Calculated properties

HSE06 run on interstitial H near the GeO2/Ge(110) interface, on the a-GeO2 side, 5.6 Å from interface 2, bonds to O: 1 at charge +1, 1 at charge -1 (remark: one site in one model; its rebonding leaves an atom further out short of a bond; the H stays a proton, with its electrons on the stack's own atoms; this method missed its lab check) finished: isotropic Ge-73 hyperfine coupling constant of the atom with the largest spin density, charge state 0 = -205.2 MHz